Calculations on Lu2MoO6 (I-42m) with r²SCAN shifted to the HSE06 gap yield an energy at which direct absorption first reaches 1 per micrometre of 5.11 eV, a calculated offset of the absorption onset above the band gap of 0.25 eV, an energy at which direct absorption first reaches 10 per micrometre of 5.26 eV, an α at 589 nm (direct transitions only) of 0.00 per μm and an ideal solar conversion efficiency of a 0.5 micron thick PV cell without phonon-assisted absorption of 0.0 %.
Calculations on RbMgMoF6 (Imma) with r²SCAN+U shifted to the HSE06 gap yield an energy at which direct absorption first reaches 1 per micrometre of 4.97 eV, a calculated offset of the absorption onset above the band gap of 1.18 eV, an energy at which direct absorption first reaches 10 per micrometre of 7.92 eV, an α at 589 nm (direct transitions only) of 0.00 per μm and an ideal solar conversion efficiency of a 0.5 micron thick PV cell without phonon-assisted absorption of 0.0 %.